Computed values

formula; method; Mn–O internuclear separation for the new bond in the first-listed product [angstrom]; Mn-O Mayer BO (bond formed, product 1); Hirshfeld charge of Mn in the first product [e]; distance between the newly bonded H and C atoms in the second product [angstrom]; H-C Mayer BO (bond formed, product 2)
the gas-phase protolysis MnCp2 + CH3C(O)OH → Mn(CH3C(O)O)Cp + CpH; ωB97X-D3(BJ); 2.13; 0.91; 0.46; 1.11; 0.92